{"compound": "orthorhombic Ni3Pd3AgBi", "space_group": "#38", "method": "DFT-r2SCAN", "bulk modulus B [GPa]": 152}
{"compound": "TaW5", "space_group": "C2/m", "system": "neutral Ta-on-W antisite (site 1 of 3), 36-atom cell, Ta-rich", "method": "DFT-HSE06", "remark": "doubtful: it includes the strain energy of another functional's geometry", "formation energy [eV]": -0.46}
{"compound": "Sc5Si2Sb", "space_group": "Fmmm", "method": "DFT (LDA)", "DOS near EF (about ±0.4 eV) [states/eV per atom]": 1.220}
{"compound": "orthorhombic CaCu2O3", "space_group": "#59", "system": "Ta substituting for Ca, 1 in 8", "method": "DFT-r2SCAN", "length of lattice vector a [Å]": 4.285, "b [Å]": 9.732, "lattice parameter c [Å]": 3.500, "mean dopant-site bond length (CN = 6) [Å]": 2.015, "relative change in volume per atom [%]": 0.062}
{"compound": "cubic MnRh2Ga", "space_group": "#225", "method": "DFT-PBEsol", "total magnetic moment per atom [μB per atom]": 1.02}
{"compound": "ScSb3Se4Te2", "space_group": "Pm", "method": "HSE06+D3", "calculated electronic band gap [eV]": 1.03}
{"compound": "(10-10) rhombohedral RhCo2NiAl4 surface", "space_group": "#166", "system": "3.5 Å film", "method": "DFT (LDA)", "work function [eV]": 4.41}
{"compound": "hexagonal Pt13Ag3", "space_group": "#187", "method": "DFT-r2SCAN", "DOS near EF (about ±0.4 eV) [states/eV per atom]": 1.026}